The band of the Si-O stretch of OH bonded to Si (one mode per cell) at the reacting site before the step O-H* + SiMe3(NMe2) → O-SiMe3* + HNMe2 on OH/H-terminated Si(100)-(2×1) (one of each per dimer, all OH on the same side of the dimer row) (1.2 nm² per periodic cell) was studied in GGA-PBEsol, where its harmonic vibrational frequency equals 790 cm^-1. Within r2SCAN+rVV10, a gain peak (mostly the O-H stretch of hydrogen-bonded OH bonded to Si; the lower in wavenumber of 2 such) in the infrared difference spectrum (after less before, reacting groups only, field normal to the surface, 20 cm-1 line width) of the step O-H* + Mo(NtBu)2(NMe2)2 → O-Mo(NtBu)2(NMe2)* + HNMe2 on α-cristobalite SiO2(101) surface with 4.9 single silanol groups per nm² (1.6 nm² per periodic cell) (remark: such values missed their lab check in r2SCAN+rVV10; the product may have lower forms) is found to have a harmonic vibrational frequency of 3055 cm^-1.